DFT results

1. adatom on Ru(0001), reaction Ru* + 2 HCl(g) + PMe3(g) → RuCl2(PMe3)(g) + H2(g) at the added Ru atom (originally bonded to 3 Ru), 1.57 nm² cell: RPBE//r2SCAN+rVV10 (remark: not checked against measurements; another spin state is close in energy; its electronic state is in doubt) net reaction energy per atom removed -0.67 eV
2. nitrogen substituting for oxygen in amorphous indium gallium zinc oxide (In:Ga:Zn = 1:3:2), charge -1, as a nitride ion, with N bonded to Ga at 1.88 Å, Ga at 1.92 Å, Ga at 2.04 Å, In at 2.21 Å: r²SCAN (remark: a learned potential made the glass) harmonic wavenumber of the highest localised defect vibration (host immobilised) 752 cm⁻¹, net Bader charge of that nitrogen atom -1.63 e
3. amorphous oxide with a metal composition of In:Ga:Zn = 1:2:1, O atom (bonded to 1 In and 2 Ga; 3.96 Å from the defect) at interstitial H (charge -1; as a hydroxyl; nearest metals In at 2.5 Å, In at 2.6 Å, In at 2.6 Å, Ga at 2.9 Å and In at 3.0 Å): r²SCAN (remark: such values missed their lab check; a learned potential made the glass; it may ionize in a larger cell; metals trap two of the electrons, and in HSE06 such forms are almost never as stable as charge +1; includes a lasting rearrangement of the glass) ¹⁷O C_Q 4.50 MHz, η_Q 0.40
4. AlSb in F-43m, cubic, (111) intrinsic stacking fault, with 2×10²⁰ free electrons per cm³: LDA on r2SCAN geometries (remark: not checked against measurements) planar fault energy 22.4 mJ/m²
5. amorphous InGaZnO4 of low density (4.75 g/cm³), O atom (bonded to 2 In and 1 Ga; 2.96 Å from the defect) at an O vacancy holding one H (charge +1; as H on metal; the missing O was bonded to 2 In and 1 Zn; nearest metals In at 2.1 Å, Zn at 2.5 Å, In at 2.6 Å, Zn at 2.9 Å and Zn at 3.7 Å): r²SCAN (remark: such values missed their lab check; a learned potential made the glass) ¹⁷O C_Q 6.28 MHz, η_Q 0.38
6. gaseous AlMe2(tBu), name: (tert-butyl)dimethylaluminium: r2SCAN-D4//ωB97X-D3(BJ) (remark: not checked against measurements; the ion is at best metastable) AEA 0.26 eV, anion vertical detachment energy 0.94 eV
7. wurtzite-structure ZnO, (0001) film at -2% biaxial strain, uniform polarization reversal through the layered hexagonal structure: r²SCAN P_s = ΔP/2 along the c axis 93.6 μC cm⁻²
8. otherwise H-covered Si(001) with a (2×1) reconstruction, reaction SiH3CH3(g) → SiH3* + CH3* (dissociative adsorption) at neighbouring atoms of two dimers in one row (bare Si and bare Si), 2.36 nm² cell: transition-state theory on rev-vdW-DF2//r2SCAN+rVV10 (remark: r2SCAN+rVV10 missed its lab check on barriers) log10(k/s⁻¹) from the adsorbed state at 800 °C 6.9, log10(k/s⁻¹) from the adsorbed state at 1000 °C 7.7
9. step c-[CH(SiH)CHCHCHCH](ad) → c-[CH(Si)CHCHCHCH](ad) + H(ad) on the Si-terminated (011) facet of MnP-structured RhSi (b < a < c): rev-vdW-DF2 (remark: this method missed its lab check) activation energy from the adsorbed reactant 0.45 eV
10. wurtzite AlN with 8.33% La on the cation sublattice, (0001) film at +1% biaxial strain, one quasi-random Al44La4N48 cell, uniform polarization reversal through the layered hexagonal structure: LDA (remark: the same calculation in r2SCAN+rVV10 missed its lab check; real films switch at far lower fields) intrinsic E_c from the steepest slope of the path (forward) 30.3 MV/cm, intrinsic coercive field for backward switching, from the steepest slope of the energy path 29.9 MV/cm
11. CHC adlayer on Si-terminated Mo5Si3(110), 1.01 nm² cell: rev-vdW-DF2 (remark: not checked against measurements; the surface itself rearranges; at best metastable in rev-vdW-DF2; a forced packing, past saturation) mean reaction energy per adsorbate for forming the adlayer from CH4(g) and H2(g), at 12.9 nm⁻² 4.09 eV
12. rearranged form of amorphous Si3N4 with NH2 and NH, one impact of a neutral 15 eV Ar atom, incident along the normal, aimed at a point 0.1 Å from the middle of the widest gap between the top atoms, on a line that passes 1.87 Å from H 2.1 Å below the top and 0.54 Å from N 3.1 Å below the top, slab at 0 K: r2SCAN molecular dynamics (remark: the total energy wasn't well conserved; one trajectory, not a mean; a learned potential made the glass) maximum E_recoil over all Si atoms of the slab 0.85 eV, maximum E_recoil over all N atoms of the slab 4.60 eV, maximum E_recoil over all H atoms of the slab 0.40 eV
13. bare Mo(110), reaction MoOF4 → MoOF3* + F* at a full inhibitor layer of butanethiol (bound by BuSH → C4H9S* + ½ H2; 5.9 per nm²), less one molecule per cell,, 1.54 nm² cell, gas at 10 Pa: transition-state theory on r2SCAN+rVV10 (remark: not checked against measurements; from a constrained structure, not a true saddle; the adsorbed precursor is ionized, so this holds only at about one per cell; the inhibitors move aside, over an unknown barrier; the top may be a constrained point on the way into the layer; with estimated vibrations) log10 of the first-order pre-exponential factor for reaction of the adsorbed species in s⁻¹ at 400 °C 12.2, log10[k(400 °C)/s⁻¹] for the adsorbed precursor state reacting 9.4
14. Al–ligand bond scission in Al(N(CH3)2)3* giving Al(N(CH3)2)2* + N(CH3)2* on the Al/Ni termination of NiAl(110): RPBE//rev-vdW-DF2 (remark: this method puts whole depositions too far uphill) reaction energy for separately adsorbed reactants and products 0.41 eV
15. CH3CC(O)CCHCHC adsorbed on Ir(111): optB88-vdW//rev-vdW-DF2 (remark: the same calculation in rev-vdW-DF2 missed its lab check) formation energy taking CH4(g), H2O(g) and H2(g) as reference states 7.25 eV
16. a-Al2O3 slab with 7.2 surface OH per nm², MoCl5 adsorbed on a full inhibitor layer of pyrrole (bound by pyrrole + OH* → C4H4N* + H2O; 2.7 per nm²), less one molecule per cell,, 1.11 nm² cell, gas at 10 Pa: transition-state theory on HSE06-D3(BJ)//r2SCAN+rVV10 (remark: not checked against measurements; its electronic state is in doubt; one patch of a glass that a learned potential made; the slab has a lower form; with estimated vibrations) log10(θ) at adsorption-desorption equilibrium for the intact molecule, 400 °C, reactions ignored -0.4
17. Sr-doped monoclinic HfO2 (P21/c) with Sr on 3.12% of cation sites and charge-compensating vacancies on 1.56% of O sites, stress-free, one quasi-random Hf31SrO63 cell: r2SCAN+rVV10 Sr effective coordination number 5.6, average bond length of Sr 2.388 Å, Hf effective coordination number 6.6, average bond length of Hf 2.123 Å, O effective coordination number 3.4, average bond length of O 2.127 Å
18. H2S on F/H-terminated AlN(10-10) (one F atop every surface Al, one H atop every surface N), coverage 1.08 per nm², intact: r2SCAN+rVV10 minimum H-bond length, surface N-H···S (H···acceptor distance) 2.55 Å, largest S-H bond length change upon adsorption 0.003 Å
19. bixbyite-phase In2O3(111) after hydroxylation, with 3.4 OH/nm² in bridging positions, N atom (in C6H6N; bonded to H and C, and to In of the surface) of the adsorbed product of the step OH* + aniline → NHPh* + H2O, coverage 0.56 per nm²: r2SCAN on r2SCAN+rVV10 geometries (remark: the product may have lower forms) ground-state Bader charge of N -1.33 e, q_Bader(N) with the core hole (hole charge included) -1.24 e, adsorbate Bader electron gain in the core-hole state (overstates charge transfer) 0.28
20. Ge(100) 2×1 with each dimer SH-capped on one atom and H-capped on the other, the SH-capped atoms all on the same side of the row, etch step (*Ge)2(*GeH)Ge(SH) + HF(g) + HF(g) → (*Ge)2(*GeH)GeF + HF(g) + H2S(g) (HF replacing SH, with a second HF as the proton's relay), at a site where one Ge atom starts bonded to S at 2.26, Ge at 2.45, Ge at 2.46, Ge at 2.50 Å, 1.28 nm² cell: ωB97M-V//r2SCAN+rVV10 with a CCSD(T) cluster correction (remark: not checked against measurements) co-adsorption energy of both molecules before reaction (negative if bound) -0.67 eV, reaction energy from the separated reactants to the separated products 0.22 eV, energy of the adsorbed products relative to the separated reactants, before desorption -0.45 eV, co-desorption energy of the two gaseous products 0.67 eV
21. [Co(NH2OH)(OH)(H2O)4]⁺ in aqueous solution, octahedral, quartet, ligand bound by 1 amine N, protonated at O on N; ligand, in any protonation state: hydroxylamine: ωB97M-V/SMD//B3LYP-D4 with no outer waters highest occupied orbital eigenvalue ε_H -9.373 eV, lowest unoccupied MO energy (orbital may be spatially diffuse) 0.514 eV, gas-to-solution transfer energy (continuum solvent model) -337.9 kJ mol⁻¹, electric dipole moment μ (centre-of-mass origin) 8.99 D
22. La-substituted polar orthorhombic HfO2 with La on 6.25% of cation sites and 1.56% of the O sites vacant to compensate it, (001) film at -3% biaxial strain, one quasi-random Hf30La2O63 cell: r2SCAN+rVV10 mean Bader charge on La atoms 2.13 e, mean Bader charge on Hf atoms 2.71 e, mean Bader charge on O atoms -1.36 e
23. the aqueous cleavage of the Si-O bond of Si(OPO(OH)2)(OSiH3)2-OSiH3 (a cluster model of SiO2) by water, 3 further explicit waters, in pure water, associative path: r2SCAN-D4/SMD//B3LYP-D4 (remark: this method missed its lab check; in ωB97M-V/SMD it lies below a neighboring minimum, so is no barrier from that side) ΔG(separated reactants → H-transfer TS3) at 25 °C 24.6 kJ mol⁻¹
24. AlHCl2(a) → AlCl2(a) + H(a) on IrAl(110)-Al/Ir: r2SCAN+rVV10//rev-vdW-DF2 (remark: the same calculation in rev-vdW-DF2 missed its lab check) TS energy vs. gas-phase reactant -3.23 eV
25. TaN in P-6m2, hexagonal, mode I cleavage on (11-22), WC-type structure, cut between atomic planes 1.03 Å apart, with Ta and N outermost on both sides: RPBE on rescaled r2SCAN geometries (remark: not checked against measurements) relaxed cleavage energy (sum over both faces, 1×1 cell) 5.57 J/m2, rigid decohesion energy (sum over both surfaces, no relaxation) 6.28 J/m2, ideal cleavage strength (rigid separation, estimated at the opening where the r2SCAN stress peaks) 52.4 GPa
26. the gas-phase dissociative ionization e⁻ + MoCp(NH2) → Mo(NH2)⁺ + Cp + 2 e⁻: ωB97M-V//ωB97X-D3(BJ) (remark: not checked against measurements) thermodynamic threshold energy at 0 K 10.61 eV
27. clean (111) facet of Pt, reaction HfCl4 → HfCl3* + Cl* at a full inhibitor layer of (dimethylamino)trimethylsilane (bound by SiMe3(NMe2) → SiC5H14N* + ½ H2; 1.8 per nm²), less one molecule per cell,, 1.67 nm² cell: rev-vdW-DF2//r2SCAN+rVV10 (remark: not checked against measurements; an unconfirmed saddle) apparent activation energy relative to the separated reactants -1.67 eV, reaction barrier from the adsorbed state 0.41 eV, shift of the transition-state energy by the inhibitor, inhibited less uninhibited surface, each at its best site -0.47 eV
28. nitrogen substituting for oxygen in amorphous indium gallium zinc oxide (In:Ga:Zn = 10:1:1), at an O site originally bonded to Ga at 1.84 Å, In at 2.04 Å, In at 2.14 Å, Fermi level at the conduction band minimum, against ½N2 and ½O2: HISS (remark: a learned potential made the glass; not checked against measurements, and a related check on crystals missed; a single hole may be bound too weakly; one site in one model) charged-state formation energy (q = 0) 4.77 eV
29. amorphous In-Zn-O with In:Zn = 1:5, O atom (bonded to 1 In and 3 Zn; 3.99 Å from the defect) at an O vacancy holding one H (charge -1; as H on metal; the missing O was bonded to 4 Zn; nearest metals Zn at 1.8 Å, Zn at 1.9 Å, Zn at 2.2 Å, Zn at 2.8 Å and Zn at 3.4 Å): r²SCAN (remark: not checked against measurements; a learned potential made the glass; it may ionize in a larger cell; metals trap two of the electrons, and in HSE06 such forms are almost never as stable as charge +1; without the cell's charged background, about 0.2 eV higher per unit of positive charge; with the core hole its sign may differ) O 1s XPS binding energy shift (initial-state approximation) referenced to the mean of all O sites in the defect-free film 0.09 eV, initial-state contribution to the O 1s binding energy shift, referenced to the same atom with no defect present 0.15 eV
30. Sr-substituted polar orthorhombic ZrO2 with Sr on 3.12% of cation sites and 1.56% of the O sites vacant to compensate it, (111) film at -1% biaxial strain, one quasi-random Zr31SrO63 cell, uniform polarization reversal with oxygen crossing the cation planes, through Pbcm: r2SCAN+rVV10 (remark: not checked against measurements) ferroelectric switching energy barrier 123.1 meV per formula unit, energy difference between the reversed and initial states at fixed dopant positions -0.6 meV per formula unit, P_s = ΔP/2 along the c axis 63.3 μC cm⁻², out-of-plane P_s 37.3 μC cm⁻²
31. gaseous CH3N(CH3)CHCHN(CH3)CH3, 10 Pa in 100 Pa of N2: unimolecular rate theory on CCSD(T)//PBE0-D3(BJ) (remark: the same calculation in ωB97M-V missed its lab check on main-group rates; faster routes may be missing) upper-limit log10 k_tot (k_tot in s⁻¹), single-step unimolecular dissociation, all channels, 100 °C -14.4, upper-limit log10 k_tot (k_tot in s⁻¹), single-step unimolecular dissociation, all channels, 200 °C -7.1, upper-limit log10 k_tot (k_tot in s⁻¹), single-step unimolecular dissociation, all channels, 300 °C -2.4, upper-limit log10 k_tot (k_tot in s⁻¹), single-step unimolecular dissociation, all channels, 400 °C 0.9, temperature at which the upper bound on the total single-step unimolecular decomposition rate constant reaches 0.01 s⁻¹ 310 °C
32. gas-phase dissociative attachment (e + BrNO → O + NBr⁻, anion made up of weakly associated fragments): B2GP-PLYP-D3(BJ)//ωB97X-D3(BJ) (remark: not checked against measurements) thermodynamic threshold energy at 0 K 4.11 eV